Calculated properties

Task: estimate the EAM (force field) result for a TiWMoNi(110) slab (F-43m, no. 216) (4.4 Å thick).
Answer: surface energy 1.91 J/m²

Q: What does PBE give for a Nb2WCN2(010) slab (Amm2, no. 38) (7.3 Å thick) (remark: doubtful: it includes the strain energy of another functional's geometry)?
A: The surface energy is 2.90 J/m².